First-principles data

HfZrAg (I4mm) by N12 -> lowest q = 0 optical phonon frequency ν_opt (minus sign if imaginary) 106.2 cm⁻¹